Calculations on the (101) surface of Ru2NiAl3 (P4/mmm) (thickness t = 8.4 Å) with DFT (r2SCAN) yield a specific surface energy of 2.67 J m-2.
Calculations on Ca2CdAsBi (Cmc21) with vdW-DF3-opt1 (remark: doubtful: it includes the strain energy of another functional's geometry) yield a formation energy per atom of -0.84 eV atom⁻¹.